DFT results

Crystal & Space group & Theory & Volume at 300 K with vibrations by PBEsol [Å³ per atom] \\
\hline
Ti$_{6}$PdAu & Pm-3 & PBEsol, at 300 K with vibrations & 15.95 \\